Calculated properties

| Compound | Space group | Theory | RPA underbinding in the cohesive energy [eV atom⁻¹] |
|---|---|---|---|
| orthorhombic SiS2 | Ibam, orthorhombic | derived from diffusion Monte Carlo on cohesion (with LDA's fixed nodes) and from the RPA on formation and cohesion (on r2SCAN's orbitals) | 0.23 |
| B1 SrSe | - | derived from diffusion Monte Carlo on cohesion (with LDA's fixed nodes) and from the RPA on formation and cohesion (on r2SCAN's orbitals) | 0.17 |
| w-AlN | - | derived from diffusion Monte Carlo on cohesion (with LDA's fixed nodes) and from the RPA on formation and cohesion (on r2SCAN's orbitals) | 0.20 |
| Ca2PH | R-3m | derived from diffusion Monte Carlo on cohesion (with LDA's fixed nodes) and from the RPA on formation and cohesion (on r2SCAN's orbitals) | 0.13 |
| cubic NH3 | P213, cubic | derived from diffusion Monte Carlo on cohesion (with LDA's fixed nodes) and from the RPA on formation and cohesion (on r2SCAN's orbitals) | 0.15 |
| orthorhombic Ba4AlSbO8 | Cmmm, orthorhombic | derived from diffusion Monte Carlo on cohesion (with LDA's fixed nodes) and from the RPA on formation and cohesion (on r2SCAN's orbitals) | 0.18 |
| monoclinic MgAl10O16 | Cm, monoclinic | derived from diffusion Monte Carlo on cohesion (with LDA's fixed nodes) and from the RPA on formation and cohesion (on r2SCAN's orbitals) | 0.31 |
| monoclinic C5H10N2F2 | C2/c, monoclinic | derived from diffusion Monte Carlo on cohesion (with LDA's fixed nodes) and from the RPA on formation and cohesion (on r2SCAN's orbitals) | 0.25 |